First-principles data

HISS predicts that a nearest-neighbor B(Si)–Mg(Si) pair in 4H-SiC (space group P6_3mc) (kk configuration on Si sites, total magnetic moment 2 μ_B for q = +1 and 3 μ_B for q = 0) (remark: the spin is unsure) has a mass-weighted structural difference ΔQ = (Σ mi ΔR_i²)^½ between charge states +1 and 0 of 3.30 amu^½ Å and a peak atomic displacement for the +1/0 charge-state pair of 0.57 Å. HSE06 on r2SCAN geometries predicts that an H atom (of a hydroxyl; nearest O at 1.011 and 1.69 Å; its O has Zn at 2.03 Å (which has 4 O), Zn at 2.13 Å (5 O), In at 2.19 Å (5 O)) at interstitial H (charge -1; as a hydroxyl; nearest metals Zn at 2.5 Å, Zn at 2.6 Å, Zn at 2.6 Å, Zn at 2.7 Å and In at 2.7 Å) in amorphous In-Zn mixed oxide with a molar In-to-Zn ratio of 1:5 (remark: such values missed their lab check, which had only other elements; a learned potential made the glass; it may ionize in a larger cell; metals trap two of the electrons, and in HSE06 such forms are almost never as stable as charge +1; includes a lasting rearrangement of the glass) has a ²H quadrupole coupling constant C_Q of 0.171 MHz and an EFG tensor asymmetry of 0.03. LAK on r2SCAN geometries gives an O atom (bonded to 3 In and 1 Zn; 2.66 Å from the defect) at an O vacancy (charge +2; the missing O was bonded to 3 In; nearest metals In at 2.2 Å, In at 2.4 Å, In at 2.7 Å, Zn at 2.9 Å and In at 3.4 Å) in amorphous In-Zn mixed oxide with a molar In-to-Zn ratio of 5:1 (remark: such values missed their lab check; a learned potential made the glass) a ¹⁷O quadrupole coupling constant (C_Q) of -0.71 MHz. DFT-r2SCAN predicts that an extra Mg atom in amorphous Si4O5N2 (mean over cells' lowest sites) (remark: not checked against measurements; a learned potential made the glass) has a (+2/0) transition level above the valence band of 1.81 eV. r2SCAN-D4//ωB97X-D3(BJ) predicts that the product complex of the gas-phase protolysis Hf(N(CH3)2)4 + HCOOH → Hf(N(CH3)2)3(HCOO) + HN(CH3)2 (singlet) (remark: not checked against measurements) has an enthalpy relative to the separated reactants at 298 K of -184.3 kJ/mol. DFT-r2SCAN gives diffusion of the pair of substitutional Zr and a vacancy on Si sites along the (114)[1-10] symmetric tilt grain boundary in C11b WSi2 (remark: not checked against measurements; may be too low, as the bulk's cell is small) a migration barrier in the easiest direction minus the bulk's, plus the segregation energy of -2.52 eV. r2SCAN on r2SCAN+rVV10 geometries gives a surface Hf atom (bonded to 6 O, and to N of the adsorbate; 1.1 Å below the adsorbate-free surface's top heavy atom; one of 2 alike) beside the adsorbed product of the step O-H* + Ta(NMe2)5 → O-Ta(NMe2)4* + HNMe2 on (001)-oriented monoclinic HfO2 after surface hydroxylation (7.6 × 10¹⁴ OH/cm² in bridging sites) (adsorbate coverage of 0.95 per nm²) (remark: the product may have lower forms) a ground-state q_Bader(Hf) of 2.61 e, a Q_Bader of Hf (final state, incl. core-hole charge) of 2.73 e and an initial-state Hf 4f7/2 CLS range over like atoms (max − min) of 0.13 eV. RPBE on r2SCAN geometries gives Re on Zr's site in amorphous Ni50Zr50 (mean over sites) (remark: not checked against measurements; a learned potential made the glass; only 2 sites gave a value) an E_sub with μ_Re and μ_Zr set to the bulk elements of 0.67 eV. DFT-r2SCAN gives a Zn atom (bonded to 3 O; to 4 O without the defect; 2.51 Å from the defect) at interstitial H (charge -1; as a hydroxyl; nearest metals Ga at 2.4 Å, Zn at 2.5 Å, Ga at 2.8 Å, In at 2.8 Å and Zn at 3.0 Å) in amorphous In-Ga-Zn oxide (In:Ga:Zn = 1:4:1) (remark: not checked against measurements; a learned potential made the glass; metals trap two of the electrons, and in HSE06 such forms are almost never as stable as charge +1; without the cell's charged background, about 0.2 eV higher per unit of positive charge; with the core hole its sign may differ) an initial-state Zn 1s binding energy relative to the average for zinc in the defect-free film of 0.47 eV and an initial-state Zn 1s core-level binding energy shift relative to the same atom in the defect-free structure of 0.19 eV. DFT-r2SCAN predicts that Mg on Ti's site next to interstitial H in anatase TiO2 (space group I41/amd) (charge -1, C1 but nearly Cs symmetry, local vibrational mode: the highest of 2, mainly a stretch of O-H) has a mode frequency (harmonic) of 3617 1/cm, a harmonic LVM frequency ω after D-for-H substitution at the defect of 2630 1/cm and a harmonic vibrational frequency with ¹⁸O substituted for ¹⁶O at an O site 0.97 Å from the defect H atom of 3606 1/cm. RPBE on rescaled r2SCAN geometries gives a freestanding NW (wire axis ∥ [100], D = 0.45 nm) of cubic ZrN (space group Fm-3m) (Zr3N3 per period, 6 atoms in total) (remark: run without spin, though it may be magnetic) a density of states at the Fermi level of 0.978 states/(eV atom). PBEsol ΔSCF on r2SCAN+rVV10 geometries predicts that a C atom (in a molecule with no bond to the surface; bonded to 3 H and Si; one of 3 alike) of intact adsorbed SiMe3(OH) on (101) surface of α-cristobalite SiO2 with a single-silanol density of 4.9 nm⁻² (adsorbate coverage of 0.61 per nm²) (remark: its lab check passed, but had no case like this) has a binding energy Eb of the carbon 1s level with respect to the vacuum level of the surface without adsorbates (calibrated to one measured line) of 289.99 eV. LAK on r2SCAN geometries predicts that an O atom (bonded to 3 In and 1 Ga; 2.95 Å from the defect) at an O vacancy (charge +2; the missing O was bonded to 2 In and 2 Ga; nearest metals Ga at 2.3 Å, In at 2.3 Å, Ga at 2.4 Å, In at 2.6 Å and Ga at 3.4 Å) in amorphous In-Ga mixed oxide with a molar In-to-Ga ratio of 3:1 (remark: such values missed their lab check; a learned potential made the glass; includes a lasting rearrangement of the glass) has a ¹⁷O quadrupole coupling constant (C_Q) of 3.02 MHz. DFT-HSE06 gives a nearest-neighbor Al(C)–N(C) pair in diamond (C) (charge -1, spin 1/2, about Cs symmetry, nucleus: Al with 1 N at 1.71 Å and 3 C at 1.78 to 1.80 Å, part of the defect, 2.64 Å from the atom with the most spin) (remark: the isotropic part lacks core polarization) a ²⁷Al isotropic hyperfine coupling constant of -3.00 MHz and an axial part b of the aluminum-27 hyperfine interaction (A∥ = A_iso + 2b) of 0.76 MHz. DFT-r2SCAN predicts that the 10 non-hydroxyl O atoms (those within 4 Å of the defect) at interstitial H (charge -1; as a hydroxyl; nearest metals In at 2.6 Å, In at 2.6 Å, In at 2.8 Å, In at 2.9 Å and In at 3.3 Å) in amorphous In-Ga mixed oxide with a molar In-to-Ga ratio of 2:1 (remark: not checked against measurements; a learned potential made the glass; metals trap two of the electrons, and in HSE06 such forms are almost never as stable as charge +1; without the cell's charged background, about 0.2 eV higher per unit of positive charge) has an average O 1s XPS binding-energy shift (initial-state approximation, referenced to the same atoms without the defect) of 0.02 eV. rev-vdW-DF2 gives N2H4 adsorbed on Ir(211) already carrying 9.1 NH adsorbates per square nanometre (slab cell with a surface area of 1.09 nm²) a net Bader charge of the adsorbate of 0.21 e, an adsorbate-induced work function change of 0.04 eV and a highest harmonic wavenumber of the adsorbate of 3368 1/cm. DFT (LDA) predicts that (Be, Hf)-codoped w-GaN with Be on 4.17% and Hf on 4.17% of cation sites (no applied stress, one SQS realization with cell contents Ga44Be2Hf2N48) (remark: not checked against measurements) has an a-axis length of 3.155 Å and a lattice constant c of 5.128 Å. DFT-r2SCAN gives cubic GaSb (space group F-43m) (sheared along [11-2] on the (111) plane with hydrostatic pressure held at 4 GPa, remaining stresses relaxed, stress and strain referenced to the hydrostatically compressed crystal) a Ga-Sb bond length (most elongated bond of this type) under a shear strain of 31.5% of 2.651 Å. LAK on r2SCAN geometries gives a Zn atom (bonded to 5 O; 2.88 Å from the defect) at interstitial H (charge +1; as a hydroxyl; nearest metals Zn at 2.3 Å, In at 2.6 Å, Ga at 2.8 Å, Zn at 2.9 Å and Ga at 2.9 Å) in amorphous 1:3:2 indium-gallium-zinc oxide (remark: such values missed their lab check; a learned potential made the glass; includes a lasting rearrangement of the glass) a zinc-67 quadrupolar coupling C_Q of -27.1 MHz. DD-PBE0 on HSE06 geometries gives Hf on Al's site next to Ti on Al's site in wurtzite AlN (space group P63mc) (charge -1, spin 3/2, about C1 symmetry, nucleus: Hf with 4 N at 2.02 to 2.15 Å, part of the defect, 2.75 Å from the atom with the most spin) (remark: the ground state is unsure) a spin density integrated over the atom's Voronoi cell of 0.456 electrons. r2SCAN+rVV10 with HSE06 band edges gives the In(Bi) defect in tellurobismuthite (Bi2Te3) (each chemical potential set to the energy per atom of the pure element) (remark: not checked against measurements) a formation energy with the Fermi level at midgap of -0.18 eV and a most stable charge state with the Fermi level at midgap of 0.00 e. r2SCAN + a Boltzmann size-effect model predicts that monoclinic Ni3Sn4 (space group C2/m) (monocrystalline with (101) top facet, current flow along [010], zero surface specularity) (remark: not checked against measurements; its bulk resistivity comes from a calculation that missed its lab check) has a thin-film resistivity at 295 K and 5 nm thickness of 16.5 μΩ cm, a thin-film resistivity at 295 K and 10 nm thickness of 13.0 μΩ cm and a thin-film resistivity at 295 K and 20 nm thickness of 11.1 μΩ cm. r2SCAN+rVV10//rev-vdW-DF2 gives the reaction SiI2CH2CHCH2* → CH2CHCH2* + SiI2* on Co/Si-terminated CoSi2(110) (remark: the same calculation in rev-vdW-DF2 missed its lab check; no saddle, and the path may rise further) a ΔE_max of the proposed path vs. adsorbed reactant of 1.30 eV. HSE06 on r2SCAN geometries predicts that an In atom (bonded to 5 O; 3.10 Å from the defect) at an O vacancy with one H 4.0 Å away (charge -1; as H on metal; the missing O was bonded to 4 In; the metals nearest to the vacant site are In at 1.7 Å, In at 1.9 Å, In at 2.0 Å, Zn at 3.7 Å and Ga at 3.8 Å) in amorphous 4:1:1 indium-gallium-zinc oxide (remark: such values missed their lab check, which had only other elements; a learned potential made the glass; metals trap two of the electrons, and in HSE06 such forms are almost never as stable as charge +1) has a nuclear quadrupole interaction constant C_Q(¹¹⁵In) of 138 MHz. r2SCAN+rVV10 predicts that wurtzite Al0.67Sc0.33N with Zn on 2.08% of the cation sites and Hf on 2.08% of the cation sites (stress-free, one quasi-random Al30Sc16HfZnN48 cell, uniform polarization reversal through the layered hexagonal structure) has a mean anion displacement between the two polarization states, relative to the cations of 1.030 Å and an effective charge of an anion over its travel of -3.03 e. LC-ωPBE-D3(BJ)/SMD//B3LYP-D4 predicts that oxalic acid cleavage of the Ta-O bond in TaO(OH)2-OTaO(OH)2, a cluster model of Ta2O5, in aqueous solution (3 added explicit waters, c(etchant) = 1 mol/L, via initial addition of the new group to the metal) (remark: this method missed its lab check; the metal has fewer neighbors than in many solids, so may react far more easily than its film; the metal may hold too few waters; ωB97M-V's barriers on metals are below measured ones; forms with a further bridge, which can be much lower, were left out) has a Gibbs energy of activation at 25 °C taken as the largest increase from the reactants or any preceding minimum of 65.2 kJ/mol and a base-10 logarithm of the per-bond Eyring rate in s⁻¹ at 25 °C and an etchant concentration of 1 mol L⁻¹ of 1.4. transition-state theory with Eckart tunneling on PBE0-D3(BJ)//ωB97X-D3(BJ) gives the gas-phase protolysis SnClI + HI → SnI2 + HCl (remark: the same calculation in ωB97M-V missed its lab check on rates; overstated, as the saddle lies below the reactants) a log10 of the high-pressure-limit rate constant (cm³ molecule⁻¹ s⁻¹) at 100 °C of -10.4, a log10 of the high-pressure-limit rate constant (cm³ molecule⁻¹ s⁻¹) at 200 °C of -11.0, a log10 of the high-pressure-limit rate constant (cm³ molecule⁻¹ s⁻¹) at 300 °C of -11.4 and a log10 of the high-pressure-limit rate constant (cm³ molecule⁻¹ s⁻¹) at 400 °C of -11.6. DFT-r2SCAN predicts that a Ga atom (bonded to 5 O; 2.84 Å from the defect) at an O vacancy holding one H (charge +1; as H on metal; the missing O was bonded to 2 Ga and 1 Zn; nearest metals Ga at 1.8 Å, Zn at 1.9 Å, Ga at 2.8 Å, Ga at 3.2 Å and In at 3.5 Å) in amorphous 10:1:1 indium-gallium-zinc oxide (remark: such values missed their lab check; a learned potential made the glass) has a C_Q(⁷¹Ga) of 23.5 MHz and an EFG tensor asymmetry of 0.20. r2SCAN+rVV10 predicts that initially bare GaAs(110), after adsorbing 8.9 F per nm² (1.35 nm² cell) (remark: a rebuilt layer, which a real surface needn't reach) has a mean q_Bader(Ga) before modification, lifted surface Ga bonded to 5 added F atoms of 0.68 e and a post-modification mean Bader charge, lifted surface Ga bonded to 5 added F of 2.17 e. RPBE//rev-vdW-DF2 predicts that the reaction H2* → 2 H* on Al/Sc-terminated Al3Sc(111) precovered with 6.0 I per nm² (1.16 nm² cell) has a reaction barrier measured from the adsorbed reactant of 0.70 eV, a reverse activation barrier from the separately adsorbed products of 0.96 eV and a transition-state energy relative to the gas-phase reactant of 0.71 eV. DFT-r2SCAN gives an O atom (bonded to 4 Zn; 3.02 Å from the defect) at interstitial H (charge -1; as a hydroxyl; nearest metals Zn at 2.3 Å, Zn at 2.4 Å, Zn at 2.7 Å, In at 2.7 Å and In at 3.0 Å) in amorphous In-Zn oxide (In:Zn = 2:1) (remark: not checked against measurements; a learned potential made the glass; it may ionize in a larger cell; metals trap two of the electrons, and in HSE06 such forms are almost never as stable as charge +1; without the cell's charged background, about 0.2 eV higher per unit of positive charge; with the core hole its sign may differ) an initial-state O 1s binding energy relative to the average for oxygen in the defect-free film of 0.07 eV and an initial-state O 1s core-level binding energy shift relative to the same atom in the defect-free structure of 0.18 eV. PW6B95-D3(BJ)//ωB97X-D3(BJ) gives the homogeneous gas reaction in which MoO2Cl2 and BBr3 swap ligands to yield MoO2BrCl and BBr2Cl (remark: not checked against measurements) a relative enthalpy ΔH of the singlet TS in step 2 of 2 at 298 K (separated reactants as zero) of 18.9 kJ/mol.